HP1-SiS2, applied [010]–[100] shear of +1.2%
functional: evGW0@r2SCAN
calculated minimum direct band gap: 5.403 eV